Relaxed structures from a DFT study of the reaction Ga-O + NH3 → Ga-NH2 + H-O of one molecule with one Ga-O bond in amorphous Ga2O3

They can include metastable forms, forms that only their symmetry keeps from distorting, and reference structures, such as a clean host or a free molecule. Many lattices were held, and may come from another functional. Learned potentials proposed many of the starting structures, and made any amorphous part.

A cell of the film after the reaction (42 Ga, 3 H, 1 N and 63 O atoms), relaxed in r2SCAN+rVV10:
109
Lattice="10.8116 -0.0692 -0.0352 -0.0692 10.5861 -0.1108 -0.0352 -0.1108 10.7491" pbc="T T T"
O 0.774 1.173 0.009
Ga 1.841 10.238 -0.028
O 6.247 0.855 0.218
Ga 1.048 3.067 0.202
O 4.113 7.457 0.156
Ga 7.028 2.599 0.299
O 10.721 9.202 0.347
Ga 9.877 0.389 0.362
N 4.027 4.873 0.371
Ga 2.621 6.243 0.411
O 1.334 4.886 0.866
Ga 7.952 5.624 0.911
O 8.621 1.753 0.96
O 8.007 9.73 1.053
O 3.982 2.143 1.229
O 7.06 7.204 1.257
Ga 4.892 0.46 1.46
Ga 5.268 7.641 1.571
O 1.977 9.664 1.706
O 6.426 3.622 1.815
Ga 4.541 3.793 1.902
O 0.717 2.85 2.161
O 4.778 9.306 2.211
O 2.44 6.92 2.318
Ga 8.15 8.342 2.327
O 10.145 0.218 2.356
Ga 0.206 9.243 2.355
Ga 7.997 0.636 2.487
O 8.626 5.026 2.522
H 1.529 7.071 2.629
O 9.871 7.642 2.56
Ga 1.446 4.46 2.671
O 6.17 0.998 2.871
O 5.207 6.384 3
O 3.253 4.405 3.103
Ga 10.434 1.835 3.195
Ga 3.039 9.248 3.172
Ga 7.558 3.666 3.399
O 8.039 9.747 3.638
O 8.641 2.155 3.658
O 3.642 0.419 3.849
Ga 9.487 6.134 3.841
Ga 3.545 6.218 3.807
O 1.185 8.954 3.924
O 0.473 5.352 3.957
O 7.708 7.228 4.071
O 5.843 4.106 4.324
Ga 5.444 0.353 4.413
O 3.559 8.041 4.504
Ga 6.376 5.95 4.562
O 0.582 1.398 4.718
Ga 2.419 1.212 5.009
O 8.179 4.815 4.968
Ga 7.528 8.82 5.116
O 5.811 9.485 5.341
O 2.887 5.649 5.426
O 3.084 2.768 5.546
Ga 4.84 3.167 5.586
O 10.144 6.689 5.578
O 5.852 1.619 5.718
Ga 1.095 9.004 5.727
Ga 1.028 5.872 5.759
O 5.584 6.654 6.035
Ga 4.613 8.204 6.007
O 2.44 10.301 6.061
Ga 10.366 1.208 6.27
O 10.525 9.867 6.407
Ga 8.659 3.991 6.523
O 10.206 3.082 6.558
O 8.61 0.663 6.7
O 1.527 7.539 6.743
O 8.064 8.411 6.799
Ga 9.238 7.01 7.141
Ga 6.983 1.362 7.181
O 4.764 4.058 7.223
Ga 3.309 5.131 7.151
O 1.447 4.832 7.331
O 7.334 3.174 7.546
O 0.924 1.502 7.635
Ga 9.175 9.715 7.696
O 8.984 5.325 7.806
O 4.117 8.617 7.774
Ga 2.279 0.342 7.893
Ga 0.855 3.267 8.054
O 3.924 1.027 8.294
O 6.52 0.114 8.379
Ga 2.279 7.767 8.419
O 3.509 6.304 8.534
O 9.947 8.041 8.464
Ga 6.082 4.185 8.556
Ga 4.79 10.073 8.821
O 1.756 9.527 8.917
O 6.293 5.846 9.217
Ga 5.071 7.168 9.242
O 8.952 -0.134 9.482
O 10.588 3.401 9.525
Ga 9.337 4.69 9.506
O 2.379 2.981 9.604
O 5.568 2.894 9.765
O 5.891 8.76 9.76
Ga 3.924 1.964 9.987
O 1.428 7.044 9.973
Ga 10.491 7.558 10.145
Ga 7.205 10.013 10.069
H 3.529 4.139 10.444
O 7.863 4.091 10.432
O 3.751 -0.037 10.585
H 4.829 5.104 10.646
O 9.411 6.158 10.631

A cell of the film with the gas or its products, at a minimum along the reaction's path (42 Ga, 3 H, 1 N and 63 O atoms), relaxed in r2SCAN+rVV10:
109
Lattice="11.1142 0.0982 0.0598 0.1027 10.4354 0.2634 0.0527 0.2653 10.5203" pbc="T T T"
Ga 11.111 5.685 0.293
Ga 1.162 8.748 0.252
O 10.269 9.321 0.626
O 7.522 8.155 0.947
O 5.649 9.792 0.931
Ga 3.877 10.056 0.881
Ga 6.797 6.378 1.025
O 0.374 1.788 1.131
Ga 2.562 4.75 1.385
Ga 9.287 7.899 1.374
Ga 10.566 0.32 1.64
O 5.177 6.968 1.717
O 0.877 5.483 1.866
O 1.143 9.691 1.942
O 3.034 3.036 2.042
Ga 1.965 1.574 2.127
O 8.443 2.451 2.111
O 3.337 0.246 2.256
O 7.78 5.529 2.353
Ga 6.42 8.924 2.473
O 10.362 7.594 2.843
O 3.474 5.278 2.94
Ga 7.654 3.792 3.003
O 6.306 0.222 3.066
Ga 7.941 1.052 3.14
O 2.332 7.729 3.224
O 9.433 10.294 3.151
Ga 0.838 6.662 3.293
O 5.916 3.195 3.445
Ga 4.1 3.581 3.515
O 7.807 8.111 3.487
Ga 4.149 6.912 3.554
O 4.965 8.608 3.663
Ga 1.736 9.479 3.74
O 1.309 1.002 3.754
Ga 4.597 10.416 4.002
Ga 7.73 6.263 4.097
Ga 9.537 8.642 4.265
O 4.051 1.73 4.448
O 5.88 6.015 4.445
O 8.224 4.431 4.703
O 0.25 8.921 4.814
O 7.803 1.64 4.916
O 0.753 5.732 4.912
Ga 5.901 2.112 5.045
O 9.112 6.89 5.219
O 3.063 9.791 5.156
O 3.907 4.138 5.333
H 5.96 7.445 5.29
Ga 2.292 1.425 5.356
O 3.447 6.663 5.43
O 1.619 3.212 5.664
Ga 2.33 5.032 5.741
H 7.432 8.011 5.685
H 6.152 8.992 5.806
O 5.815 0.352 5.855
Ga 5.383 5.03 5.934
Ga 10.275 5.69 5.944
N 6.456 8.033 5.974
O 9.058 9.437 5.985
Ga 3.128 8.251 6.232
Ga 7.693 0.255 6.415
O 0.569 0.92 6.438
O 6.248 3.391 6.355
Ga 8.181 3.351 6.358
O 10.018 3.949 6.551
Ga 11.219 9.722 6.598
Ga 0.274 2.716 6.811
O 3.147 1.035 7.104
O 1.578 8.525 7.188
O 8.329 1.693 7.358
O 10.469 6.761 7.477
O 4.401 8.592 7.502
Ga 4.726 10.382 7.469
O 2.051 5.559 7.623
O 5.464 5.765 7.632
Ga 9.002 8.164 7.55
Ga 6.146 7.541 7.85
O 7.421 9.302 8.032
O 7.961 6.783 8.09
Ga 0.989 7.066 8.105
O 10.273 9.346 8.211
O 7.939 4.054 8.281
O 1.224 2.758 8.443
Ga 2.058 1.096 8.58
O 5.445 0.491 8.714
O 4.299 3.632 8.72
Ga 6.111 4.445 8.867
Ga 2.807 4.638 9.041
Ga 8.044 2.201 9.176
Ga 8.673 5.558 9.317
Ga 4.846 2.034 9.488
O 9.919 2.002 9.483
Ga 10.018 10.577 9.549
O 5.773 7.946 9.639
O 0.969 10.418 9.585
O 8.09 0.401 9.844
O 10.263 4.666 9.808
O 6.425 2.804 9.931
O 1.007 7.296 9.944
Ga 6.768 9.659 9.894
Ga 0.151 3.022 10.024
O 3.226 1.345 10.108
O 6.977 5.432 10.227
O 1.577 4.312 10.41
O 3.583 5.782 10.408
Ga 4.302 7.445 10.619
O 9.51 6.814 10.673
O 3.101 8.835 10.726

A cell of the film with the gas or its products, at a minimum along the reaction's path (42 Ga, 3 H, 1 N and 63 O atoms), relaxed in r2SCAN+rVV10:
109
Lattice="11.1142 0.0982 0.0598 0.1027 10.4354 0.2634 0.0527 0.2653 10.5203" pbc="T T T"
Ga 0.071 5.499 0.187
O 9.468 6.343 0.304
O 10.268 9.128 0.519
O 5.61 9.758 0.833
Ga 3.808 9.955 0.852
O 7.497 8.082 0.998
O 0.514 1.885 1.137
Ga 10.546 0.429 1.298
Ga 6.793 6.308 1.252
Ga 2.622 4.757 1.355
Ga 9.283 7.79 1.386
O 5.103 6.892 1.678
O 0.95 5.537 1.819
O 1.115 9.738 1.763
O 3.231 3.058 1.965
Ga 2.063 1.678 2.097
O 3.337 0.233 2.21
O 8.572 2.829 2.364
Ga 6.538 9.115 2.417
O 7.82 5.824 2.685
O 6.379 0.436 2.948
O 10.33 7.611 2.886
O 9.465 10.478 2.913
O 3.412 5.29 2.979
Ga 8.06 1.279 3.139
O 2.352 7.794 3.143
Ga 7.764 4.104 3.339
Ga 0.847 6.71 3.268
Ga 4.192 3.661 3.525
Ga 4.16 6.943 3.496
Ga 1.752 9.591 3.548
O 6.028 3.341 3.551
O 7.826 8.408 3.607
O 5.063 8.661 3.574
O 1.358 1.095 3.686
Ga 4.67 10.459 3.929
Ga 9.607 8.892 4.154
O 4.141 1.76 4.398
O 5.769 5.947 4.409
Ga 7.516 6.739 4.484
O 0.354 8.986 4.684
O 0.668 5.709 4.844
O 7.896 1.791 4.974
Ga 5.986 2.118 5.018
O 3.079 9.872 5.035
O 8.29 4.802 5.07
Ga 2.343 1.444 5.274
O 3.91 4.145 5.369
O 3.366 6.719 5.358
O 9.145 7.228 5.46
H 5.58 7.497 5.453
O 1.63 3.217 5.593
Ga 2.301 5.048 5.667
O 5.937 0.322 5.756
Ga 10.106 5.599 5.803
H 6.565 8.742 5.824
O 9.287 9.831 5.792
Ga 5.425 4.963 5.967
N 6.364 7.769 6.04
Ga 2.884 8.32 6.007
Ga 7.799 0.24 6.42
O 0.675 0.89 6.429
O 6.289 3.331 6.415
Ga 8.205 3.297 6.538
Ga 11.149 9.774 6.475
O 10.018 3.844 6.567
Ga 0.315 2.687 6.736
H 5.009 8.314 6.826
O 3.188 1.111 7.034
O 1.478 8.505 7.114
Ga 9.104 7.929 7.31
O 4.227 8.732 7.288
Ga 4.774 10.506 7.317
O 10.52 6.512 7.431
O 8.458 1.603 7.503
O 2.142 5.524 7.569
O 5.543 5.631 7.71
Ga 6.454 7.272 7.907
O 7.548 9.151 7.865
Ga 0.985 6.981 8.004
O 10.25 9.19 8.074
O 8.137 6.639 8.222
O 1.143 2.648 8.423
Ga 2.007 0.993 8.451
O 7.941 3.911 8.478
O 5.536 0.475 8.576
O 4.337 3.539 8.791
Ga 6.108 4.333 9.037
Ga 2.876 4.63 9.004
Ga 8.048 2.061 9.335
Ga 4.848 1.905 9.519
Ga 8.687 5.428 9.505
O 5.71 7.97 9.453
O 0.912 10.319 9.463
Ga 9.952 10.356 9.454
O 10.297 4.546 9.805
O 0.99 7.216 9.84
Ga 6.714 9.564 9.777
O 3.206 1.193 9.99
O 9.894 1.727 10.002
Ga 0.196 2.95 10.017
O 6.411 2.659 10.077
O 8.157 10.644 10.058
O 1.629 4.309 10.359
O 6.947 5.416 10.368
O 3.659 5.734 10.359
Ga 4.342 7.402 10.552
O 3.08 8.739 10.653
Ga 1.178 8.927 10.678

A cell of the film after the reaction (42 Ga, 3 H, 1 N and 63 O atoms), relaxed in r2SCAN+rVV10:
109
Lattice="11.1142 0.0982 0.0598 0.1027 10.4354 0.2634 0.0527 0.2653 10.5203" pbc="T T T"
Ga 11.12 5.612 0.325
O 9.425 6.38 0.367
O 10.246 9.177 0.625
O 7.444 8.06 0.828
O 5.606 9.768 0.775
Ga 3.803 9.914 0.855
O 0.51 1.756 1.113
Ga 6.825 6.275 1.197
Ga 2.615 4.692 1.354
Ga 10.661 0.283 1.478
Ga 9.2 7.809 1.52
O 5.135 6.838 1.659
O 0.956 5.471 1.845
O 1.217 9.622 1.838
O 3.213 2.997 1.974
Ga 2.082 1.588 2.099
O 3.392 0.17 2.241
O 8.598 2.783 2.337
Ga 6.543 9.089 2.313
O 7.831 5.774 2.639
O 6.444 0.364 2.906
O 10.477 7.62 2.874
O 3.429 5.246 2.961
Ga 8.095 1.237 3.124
O 9.586 10.472 3.097
O 2.439 7.725 3.213
Ga 7.772 4.057 3.304
Ga 0.931 6.649 3.28
O 8.011 8.312 3.294
O 6.039 3.286 3.496
Ga 4.199 3.614 3.507
Ga 4.232 6.879 3.507
O 5.144 8.613 3.534
Ga 1.861 9.505 3.643
O 1.416 1.006 3.715
Ga 4.754 10.405 3.964
Ga 9.713 8.805 4.202
O 5.78 5.892 4.337
O 4.16 1.722 4.389
Ga 7.528 6.727 4.404
O 0.421 8.961 4.783
O 7.908 1.731 4.943
O 0.718 5.668 4.855
Ga 6.006 2.127 5.003
O 8.316 4.745 5.029
O 3.194 9.778 5.11
Ga 2.38 1.439 5.295
O 3.912 4.091 5.349
O 9.188 7.17 5.34
O 3.449 6.644 5.425
H 5.613 7.722 5.451
O 1.628 3.177 5.598
O 5.932 0.296 5.676
Ga 2.318 4.998 5.692
Ga 10.134 5.577 5.766
H 6.776 8.743 5.765
Ga 5.389 4.997 5.925
N 6.544 7.757 5.85
O 9.257 9.65 5.889
Ga 3.005 8.236 6.12
Ga 7.797 0.254 6.387
O 6.287 3.361 6.368
O 0.685 0.867 6.487
Ga 8.207 3.35 6.519
O 10.048 3.851 6.581
Ga 11.234 9.719 6.579
Ga 0.327 2.671 6.773
O 3.199 1.095 7.04
O 1.562 8.454 7.2
Ga 9.125 7.99 7.259
Ga 4.812 10.519 7.273
O 8.378 1.642 7.441
O 10.518 6.57 7.367
O 4.318 8.741 7.371
O 2.111 5.466 7.592
O 5.548 5.684 7.646
Ga 6.449 7.354 7.749
O 7.481 9.184 7.872
Ga 0.976 6.926 8.04
O 8.133 6.725 8.187
O 10.264 9.204 8.152
H 4.516 8.419 8.305
O 1.213 2.669 8.438
O 7.942 3.979 8.41
O 5.554 0.492 8.542
Ga 2.023 0.978 8.477
O 4.339 3.525 8.745
Ga 6.102 4.361 8.955
Ga 2.816 4.514 9.011
Ga 8.048 2.093 9.271
O 5.563 7.982 9.338
Ga 4.87 1.902 9.509
Ga 8.687 5.489 9.453
O 0.941 10.311 9.537
Ga 9.972 10.399 9.527
Ga 6.74 9.557 9.742
O 9.893 1.827 9.761
O 10.297 4.595 9.805
O 0.954 7.185 9.877
O 3.233 1.176 10.006
O 6.426 2.701 10.021
Ga 0.172 2.946 10.021
O 8.16 10.684 10.062
O 6.937 5.438 10.289
O 3.623 5.668 10.349
O 1.608 4.233 10.404
Ga 4.332 7.316 10.572
O 3.09 8.684 10.651
Ga 1.182 8.882 10.707

A cell of the film after the gas was taken out (42 Ga and 63 O atoms), relaxed in r2SCAN+rVV10:
105
Lattice="11.1142 0.0982 0.0598 0.1027 10.4354 0.2634 0.0527 0.2653 10.5203" pbc="T T T"
Ga 11.146 5.579 0.278
O 9.419 6.344 0.307
O 10.242 9.118 0.499
Ga 3.739 10.032 0.923
O 5.544 9.819 1
O 0.449 1.861 1.143
O 7.475 8.136 1.104
Ga 6.751 6.329 1.204
Ga 10.514 0.393 1.264
Ga 2.575 4.798 1.413
Ga 9.273 7.796 1.372
O 5.113 6.955 1.755
O 1.076 9.716 1.792
O 0.913 5.583 1.862
O 3.086 3.094 2.065
Ga 1.955 1.687 2.197
O 3.266 0.252 2.308
O 8.52 2.827 2.289
Ga 6.494 9.114 2.557
O 7.716 5.825 2.688
O 9.393 10.471 2.841
O 10.259 7.601 2.905
O 6.347 0.473 2.98
O 3.488 5.341 2.983
Ga 8.022 1.296 3.108
O 2.349 7.8 3.095
Ga 7.759 4.084 3.308
Ga 0.815 6.765 3.335
O 5.979 3.492 3.622
Ga 4.126 3.681 3.566
Ga 4.132 7.02 3.591
Ga 1.796 9.569 3.592
O 7.794 8.46 3.736
O 5.014 8.71 3.651
O 1.306 1.044 3.784
Ga 4.679 10.499 4.044
Ga 9.609 8.953 4.134
O 4.09 1.826 4.415
Ga 7.625 6.716 4.405
O 0.378 8.875 4.671
O 7.825 1.873 4.913
O 0.641 5.667 4.856
O 5.882 6.388 4.869
O 8.358 4.78 5.006
Ga 5.918 2.23 5.07
O 3.103 9.847 5.149
O 3.249 6.701 5.328
Ga 2.375 1.379 5.353
O 3.937 4.218 5.402
O 9.136 7.204 5.479
O 5.855 0.418 5.703
O 1.679 3.176 5.66
Ga 2.281 5.038 5.716
O 9.403 10.037 5.654
Ga 10.098 5.546 5.807
Ga 5.41 5.073 6.051
Ga 3.09 8.268 6.181
Ga 11.18 9.721 6.441
O 0.727 0.826 6.509
Ga 8.198 3.276 6.499
O 6.284 3.433 6.451
Ga 7.85 10.622 6.466
O 10.022 3.776 6.55
Ga 0.325 2.638 6.754
O 3.273 0.987 7.102
O 1.54 8.466 7.142
O 4.585 8.48 7.242
O 7.371 8.899 7.214
Ga 8.991 7.823 7.303
Ga 4.849 10.284 7.316
O 8.339 1.547 7.388
O 10.434 6.426 7.493
O 2.095 5.519 7.605
O 5.479 5.75 7.776
Ga 6.185 7.499 7.868
Ga 0.916 6.975 8.007
O 10.164 9.126 7.97
O 7.934 6.724 8.316
Ga 1.993 0.927 8.442
O 7.949 3.923 8.433
O 1.124 2.595 8.453
O 5.496 0.327 8.628
O 4.321 3.588 8.779
Ga 6.115 4.356 9.007
Ga 2.855 4.667 9.055
Ga 8.015 1.98 9.21
Ga 4.798 1.882 9.357
O 0.888 10.246 9.449
Ga 9.982 10.285 9.387
Ga 8.643 5.443 9.47
O 5.752 7.965 9.632
O 8.135 10.485 9.794
O 9.838 1.664 9.928
O 6.392 2.583 9.932
O 10.238 4.525 9.861
O 0.946 7.203 9.856
O 3.183 1.214 9.991
Ga 0.15 2.933 10.016
Ga 6.611 9.569 10.065
O 1.589 4.318 10.39
O 6.937 5.327 10.43
O 3.619 5.768 10.423
Ga 4.296 7.433 10.655
O 3.069 8.792 10.679
Ga 1.171 8.896 10.716

A cell of the film with the gas or its products, at a minimum along the reaction's path (42 Ga, 3 H, 1 N and 63 O atoms), relaxed in r2SCAN+rVV10:
109
Lattice="10.8116 -0.0692 -0.0352 -0.0692 10.5861 -0.1108 -0.0352 -0.1108 10.7491" pbc="T T T"
O 6.096 1.071 0.039
Ga 1.693 10.442 0.023
Ga 6.978 2.855 0.185
O 9.51 6.376 0.163
O 4.372 6.581 0.165
Ga 9.793 0.682 0.273
O 10.615 9.501 0.374
Ga 1.151 3.29 0.502
Ga 2.545 6.354 0.612
O 8.516 1.992 0.831
O 1.322 5.093 0.979
O 7.81 9.976 1.006
Ga 7.883 5.687 1.083
O 4.056 2.262 1.339
O 6.982 7.304 1.306
Ga 4.902 0.5 1.433
Ga 5.126 7.501 1.622
O 6.56 3.948 1.739
O 1.837 9.926 1.786
O 4.83 9.297 2.078
O 2.998 7.345 2.21
O 10.014 0.631 2.329
O 1.223 2.648 2.278
Ga 4.83 3.596 2.331
Ga 7.864 8.644 2.311
H 0.685 5.825 2.35
Ga 0.05 9.667 2.438
Ga 8.008 0.942 2.451
O 9.628 8.154 2.528
O 3.418 4.734 2.652
O 6.112 1.144 2.802
O 8.556 5.283 2.776
H 0.927 7.363 2.977
Ga 3.029 9.156 2.995
N 0.549 6.444 3.19
Ga 10.479 2.267 3.306
O 5.362 6.514 3.284
Ga 2.109 3.796 3.524
Ga 7.469 3.895 3.549
O 8.597 2.432 3.598
O 7.81 10.053 3.62
Ga 9.494 6.613 3.725
O 3.678 0.277 3.801
Ga 3.576 6.401 3.794
O 5.581 3.66 4.044
H 1.11 6.106 3.972
O 1.007 9.229 4.003
O 0.38 4.005 4.154
Ga 5.503 0.295 4.326
O 7.801 7.54 4.268
O 3.339 8.175 4.626
Ga 2.267 0.989 4.777
O 0.429 1.33 4.752
O 2.963 2.706 4.837
Ga 6.428 6.402 4.83
O 2.611 5.459 5.049
O 7.45 4.878 5.257
Ga 7.783 9.274 5.282
O 5.883 9.451 5.349
Ga 4.669 3.057 5.514
O 10.033 6.096 5.511
O 5.605 1.497 5.786
Ga 1.088 9.118 5.798
Ga 0.242 4.599 5.853
Ga 4.489 8.432 6.047
O 5.082 6.668 6.057
O 2.421 10.433 6.112
Ga 10.257 1.344 6.328
O 9.784 3.201 6.357
O 8.448 0.554 6.455
Ga 8.306 4.23 6.744
O 8.541 8.399 6.698
O 10.683 10.138 6.747
Ga 3.226 5.483 6.796
O 1.049 7.655 6.925
O 4.41 4.037 7.049
Ga 6.878 1.29 7.14
Ga 9.86 7.035 7.124
O 1.44 4.73 7.254
O 0.928 1.896 7.571
O 7.112 3.114 7.628
O 3.835 8.845 7.729
Ga 2.107 0.536 7.904
O 9.18 5.421 7.892
Ga 9.324 9.63 7.899
O 6.357 0.018 8.319
O 3.776 1.204 8.415
Ga 5.748 4.231 8.393
O 3.348 6.458 8.366
Ga 1.216 3.424 8.525
Ga 2.128 7.95 8.462
O 6.272 5.93 8.581
O 9.922 8.021 8.717
Ga 4.57 10.154 8.867
O 1.634 9.74 8.963
Ga 5.021 7.042 9.226
O 8.806 0.027 9.433
O 10.67 3.602 9.718
Ga 9.416 4.896 9.651
O 5.603 8.756 9.815
O 2.469 3.228 9.88
O 5.394 3.26 9.884
Ga 7.02 10.097 10.018
Ga 3.937 2.109 10.127
O 1.512 7.368 10.194
O 7.835 4.36 10.4
Ga 10.492 7.708 10.427
O 3.637 0.07 10.677
O 0.671 1.311 10.686

A cell of the film with the gas or its products, at a minimum along the reaction's path (42 Ga, 3 H, 1 N and 63 O atoms), relaxed in r2SCAN+rVV10:
109
Lattice="10.8116 -0.0692 -0.0352 -0.0692 10.5861 -0.1108 -0.0352 -0.1108 10.7491" pbc="T T T"
O 9.474 6.269 0.001
O 10.73 9.623 0.001
Ga 9.823 0.687 0.091
O 6.138 0.966 0.121
Ga 6.927 2.731 0.282
Ga 1.097 3.244 0.309
O 4.301 6.674 0.358
Ga 2.441 6.58 0.674
O 8.534 1.881 0.826
O 7.899 9.827 0.865
O 1.4 5.072 0.955
Ga 8.044 5.557 1.121
O 4.032 2.232 1.326
O 7.115 7.154 1.369
O 2.036 9.717 1.392
Ga 4.854 0.446 1.451
Ga 5.314 7.454 1.712
O 6.436 3.805 1.814
O 10.051 8.006 1.784
Ga 8.28 8.455 2.018
O 4.747 9.171 2.009
O 0.856 2.865 2.147
Ga 0.293 9.637 2.061
O 10.08 0.488 2.162
Ga 8.05 0.683 2.35
O 2.468 7.257 2.425
Ga 4.65 3.534 2.45
Ga 1.493 4.499 2.72
O 6.234 0.88 2.797
O 8.636 5.051 2.795
O 3.286 4.685 2.937
Ga 3.008 9.16 2.917
Ga 10.346 2.062 3.144
O 5.225 6.452 3.309
Ga 7.382 3.652 3.505
O 8.234 9.668 3.474
O 3.753 0.382 3.584
O 8.544 2.207 3.575
H 0.611 7.548 3.57
O 1.27 9.832 3.714
Ga 3.4 6.401 3.869
H 10.162 8.397 3.871
O 0.254 4.812 4
O 5.482 3.492 4.105
Ga 9.54 6.107 4.102
O 7.842 7.165 4.31
N 10.733 7.654 4.275
Ga 5.456 0.311 4.351
Ga 2.237 1 4.587
O 3.324 8.216 4.58
O 0.424 1.585 4.664
Ga 6.354 6.128 4.787
Ga 7.72 8.894 5.05
O 5.909 9.347 5.143
O 2.841 2.636 5.183
O 7.459 4.645 5.174
O 2.474 5.764 5.375
Ga 1.034 9.039 5.457
Ga 4.563 2.897 5.622
O 5.672 1.416 5.825
Ga 0.664 4.653 5.8
O 9.9 5.778 5.943
O 2.427 10.36 5.884
Ga 4.523 8.39 5.968
O 5.092 6.598 6.051
H 1.759 6.939 6.206
Ga 10.338 1.326 6.253
O 10.101 3.234 6.309
O 10.649 9.991 6.435
O 8.587 0.635 6.554
Ga 8.544 4.138 6.602
O 8.284 8.39 6.716
O 1.363 7.669 6.774
Ga 3.46 5.441 6.945
O 4.622 4.024 7.093
Ga 6.986 1.298 7.155
Ga 9.315 6.919 7.292
O 1.643 4.662 7.361
Ga 2.271 0.466 7.643
O 0.899 1.679 7.619
O 7.298 3.087 7.6
O 3.922 8.86 7.623
Ga 9.307 9.689 7.687
O 8.71 5.337 8.022
O 6.396 0.023 8.303
O 3.842 1.217 8.268
Ga 1.261 3.26 8.419
Ga 5.981 4.185 8.423
Ga 2.217 7.945 8.426
O 3.434 6.49 8.479
O 9.944 8.024 8.595
O 1.734 9.719 8.745
O 6.269 5.905 8.797
Ga 4.616 10.152 8.774
O 8.812 0.023 9.304
Ga 5.031 7.02 9.397
O 10.691 3.57 9.588
Ga 9.325 4.728 9.605
O 5.475 3.131 9.83
O 2.499 3.196 9.818
O 5.614 8.752 9.8
Ga 7.05 10.068 9.94
Ga 3.964 2.079 10.048
O 1.441 7.349 10.11
Ga 10.415 7.707 10.428
O 3.696 0.145 10.532
O 7.848 4.183 10.526
Ga 1.709 10.349 10.494
O 0.719 1.332 10.593

A cell of the film after the reaction (42 Ga, 3 H, 1 N and 63 O atoms), relaxed in r2SCAN+rVV10:
109
Lattice="10.8116 -0.0692 -0.0352 -0.0692 10.5861 -0.1108 -0.0352 -0.1108 10.7491" pbc="T T T"
O 9.539 6.37 0.004
Ga 9.784 0.673 0.155
Ga 6.939 2.855 0.191
O 4.382 6.605 0.207
O 10.575 9.469 0.159
Ga 1.182 3.291 0.454
O 8.508 1.973 0.728
Ga 2.526 6.348 0.663
O 1.29 5.084 0.865
O 7.899 9.974 0.863
Ga 8.08 5.737 1.121
O 4.056 2.235 1.254
O 7.114 7.316 1.303
Ga 4.91 0.485 1.354
O 1.888 9.736 1.455
Ga 5.278 7.504 1.563
O 6.518 3.91 1.762
O 4.806 9.249 1.934
O 10.054 0.637 2.196
Ga 8.07 8.673 2.173
Ga 0.129 9.666 2.191
O 1.201 2.715 2.265
Ga 4.763 3.568 2.301
O 2.772 7.314 2.27
Ga 8.049 0.918 2.369
O 9.797 8.073 2.39
O 3.389 4.755 2.595
O 6.166 1.066 2.715
O 8.633 5.341 2.843
Ga 3.035 9.172 2.821
Ga 10.439 2.334 3.208
O 5.369 6.574 3.238
H 1.059 7.418 3.362
O 8.576 2.448 3.496
Ga 2.035 3.909 3.532
Ga 7.415 3.894 3.492
O 7.966 9.986 3.512
O 3.694 0.323 3.571
Ga 3.568 6.426 3.746
O 1.2 9.821 3.747
Ga 9.583 6.669 3.87
O 5.505 3.587 4.014
O 0.284 4.24 4.08
Ga 5.431 0.337 4.238
N 0.59 7.284 4.263
O 7.924 7.545 4.381
Ga 2.138 0.889 4.528
O 3.278 8.225 4.564
O 0.356 1.538 4.713
O 2.849 2.65 4.737
H 1.12 6.524 4.694
Ga 6.458 6.447 4.778
O 2.709 5.414 5.028
O 7.376 4.835 5.202
Ga 7.776 9.335 5.25
O 5.867 9.473 5.191
Ga 1.143 8.902 5.381
Ga 4.522 3.024 5.455
O 5.482 1.467 5.733
O 9.847 6.012 5.798
Ga 0.097 4.506 5.861
O 2.367 10.367 5.921
O 5.147 6.741 6.006
Ga 4.487 8.463 5.953
Ga 10.189 1.187 6.2
O 8.351 0.527 6.25
O 10.519 9.83 6.318
O 9.713 3.084 6.356
Ga 8.188 4.037 6.645
Ga 3.153 5.432 6.818
O 1.507 7.594 6.803
H 0.708 7.045 6.875
O 8.119 8.439 6.903
Ga 6.795 1.218 7.028
O 4.359 4.008 7.012
O 1.382 4.605 7.206
Ga 8.99 6.847 7.236
O 0.784 1.657 7.551
O 7.001 2.997 7.576
Ga 2.189 0.459 7.691
O 3.863 8.87 7.662
Ga 9.469 9.478 7.806
O 8.798 5.193 7.97
O 6.363 -0.023 8.252
O 3.792 1.19 8.279
Ga 5.702 4.188 8.333
Ga 1.134 3.23 8.437
O 3.431 6.41 8.367
O 6.284 5.872 8.549
O 10.072 7.794 8.453
Ga 2.302 7.962 8.474
O 1.581 9.717 8.782
Ga 4.605 10.147 8.813
Ga 5.073 6.987 9.246
O 8.882 -0.046 9.259
O 10.633 3.492 9.651
Ga 9.381 4.757 9.654
O 2.438 3.153 9.759
O 5.647 8.717 9.764
O 5.375 3.261 9.86
Ga 7.07 10.082 9.896
Ga 3.928 2.083 10.03
O 1.596 7.374 10.135
Ga 10.577 7.65 10.267
O 3.655 0.085 10.534
O 7.84 4.358 10.526
O 0.681 1.306 10.641
Ga 1.662 10.342 10.559
O 6.08 0.924 10.708
